Crystal; Space group; Case; Functional; Remark; Result
Sn₃Br₂I₄; P3̄m1, #164; at p = 2 GPa; HSE06 hybrid DFT; -; calculated energy gap 2.0 eV
InNi2Al; P4/mmm; -; r2SCAN meta-GGA; -; formation energy -0.4 eV/atom
Ti₂MnAu₂CoAl₂; P4̄m2, #115; -; r2SCAN meta-GGA; doubtful; "density of states N(E) averaged over approximately EF ± 0.2 eV 0.492 states/eV per atom; spin polarisation near the Fermi level 15.86 %; max. atomic spin moment ms 2.371 μB"
Ge₃S₂Te₄; P3m1, #156; biaxially strained by +1% in the (0001) plane; rev-vdW-DF2; -; cell volume per atom 25 Å^3/atom
ZrTaCSn; P3m1, #156; ordered, space group P3m1, 33% unlike pairs; LAK; doubtful: it includes the strain energy of another functional's geometry; formation energy -0.5 eV/atom
C6H3Cl3; C2/c; -; r2SCAN+D3(BJ); -; calculated direct band gap 3.961 eV
Pb₂GeO₄; I4/mmm, #139; -; LAK; -; median of the optical transition energies 6.592 eV
KAg₃CdC₆N₆; P312, #149; -; HLE16; -; calculated direct band gap 4.503 eV